Compound	Space group	Functional	Result
Zn3SeTe2	P63mc	Stillinger-Weber (force field)	shear modulus (Hill average) 28.32 GPa; Young's modulus (Hill average) 74.79 GPa; elastic constant C11 113.6 GPa; elastic constant C12 55.32 GPa; elastic constant C13 45.35 GPa; elastic constant C33 107.5 GPa
cubic PdNiIn2	Fm-3m	MACE-MPA-0 (machine-learned potential)	shear modulus (Hill average) 27.31 GPa; Young's modulus (Hill average) 75.99 GPa; elastic constant C11 132.3 GPa; elastic constant C12 108.2 GPa; elastic constant C44 46.76 GPa; Poisson's ratio (Hill average) 0.391
tetragonal In4SiCS2	I-42m	PBE0+SOC	shear modulus (Hill average) 33.54 GPa; Young's modulus (Hill average) 86.85 GPa; highest zone-centre vibration of the computed cell 585.9 cm⁻¹; energy of mixing from In2CS and In2SiS in the P-4m2 structure -1.568 meV/atom; Poisson's ratio (Hill average) 0.295; longitudinal speed of sound in a polycrystal 4.827 km/s
monoclinic Zn2In2PNO2	Pm	SevenNet-l3i5 (machine-learned potential)	shear modulus (Hill average) 29.14 GPa; Young's modulus (Hill average) 79.03 GPa; highest zone-centre vibration of the computed cell 472.6 cm⁻¹; energy of mixing from ZnInNO and ZnInPO in the Pmc21 structure 49.93 meV/atom; Poisson's ratio (Hill average) 0.356; longitudinal speed of sound in a polycrystal 4.829 km/s